Calculated properties

Within RPBE ΔSCF on r²SCAN+rVV10 geometries, a C atom (bonded to N and 3 C) of intact adsorbed Ta(NtBu)(NEt2)3 on pristine Ir(111) (adsorption density 0.63 nm⁻²) (remark: its lab check passed, but had no case like this) is found to have a core-level C 1s binding energy (from the Fermi level, calibrated to one measured line) of 285.79 eV.